Simulation summary

Formula, Method, Remark, log10 of the bimolecular rate constant in cm³/(molecule·s) at 100 °C (high-pressure limit), log10 of the bimolecular rate constant in cm³/(molecule·s) at 200 °C (high-pressure limit), log10 of the bimolecular rate constant in cm³/(molecule·s) at 300 °C (high-pressure limit), log10 of the bimolecular rate constant in cm³/(molecule·s) at 400 °C (high-pressure limit)
protonolysis reaction BBrF2(g) + HF(g) → BF3(g) + HBr(g), transition-state theory with Eckart tunneling on PBE0-D3(BJ)//ωB97X-D3(BJ), the same calculation in ωB97M-V missed its lab check on rates, -17.7, -16.8, -16.1, -15.6